Simulation summary

tricarbonyl(2,3-dimethylbutadiene)ruthenium adsorbed on bare β-Mo2N(001), associative (non-dissociative) adsorption at 0.69 nm⁻² by r²SCAN+rVV10 (remark: partly dissociated, with a bond stretched by over 18%; the surface is metastable, as it has a lower form) → largest change in d(C–H) from the free to the adsorbed molecule 0.059 Å